* rhombohedral Ca3FeRhO6 (space group R-3c), (11-20) surface plane: r2SCAN+U ionisation energy 3.19 eV